DFT results

free-standing (100) slab of nonpolar orthorhombic (Pbcn) ZrO2 with 5 cation layers, indices based on a 5.0 × 5.6 × 5.2 Å unit cell, bare surfaces
functional: HSE06 on r2SCAN+rVV10 geometries
remark: not checked against measurements; the Pbcn crystal isn't quite a minimum; it may have no barrier to the lower form; only metastable; the k-mesh can miss a band edge
E_vac − E_CBM(bulk) averaged over both faces: 2.42 eV

hydrogenated amorphous SiC with 42 atomic percent hydrogen (simulated as Si40C44H60), reaction Si-H + HCl → Si-Cl + H2 of one molecule with one Si-H bond, at one 1.48 Å bond picked as typical, with the attacked Si bonded to H at 1.48, C at 1.92, C at 1.93 and C at 2.03 Å, and the leaving H to 1 Si, in the product
functional: r2SCAN+rVV10
remark: the glass is a bond-switching model
distance between the attacked Si and the Cl of the molecule: 2.11 Å

reaction SiFClBr2(g) + e⁻ → SiFClBr⁻(g) + Br(g)
functional: r2SCAN-D4//ωB97X-D3(BJ)
remark: not checked against measurements
minimum energy thermochemically required for the reaction at 0 K: 1.22 eV

an N vacancy in a stack of orthorhombic Hf0.5Zr0.5O2 between TiN(111) electrodes with 5.6 more O per nm², 1.1 Å inside the electrode from interface 1, at a site bonded to 6 Ti, 6.3×10¹³ per cm²
functional: HSE06
remark: one site in one model; run without spin; only its sign was checked against measurements
electron Schottky barrier shift (positive if the effective work function rises): 0.03 eV